First-principles data

tetragonal LuNi₄P₂ (P4₂/mnm, No. 136), (001) facet, t_film = 5.3 Å | GGA-PBEsol | density of states within about 0.2 eV of the Fermi level 0.959 states/eV per atom
CdSe, (110)-oriented slab, ~9 Å thick, outermost Se replaced by Te | HSE06@PBE | electron affinity 3.86 eV